DFT results

compound	symmetry	method	mean distance between the sodium site and the 9 closest atoms [angstrom]
ClNaO₃	P2₁/m	PBEsol	2.682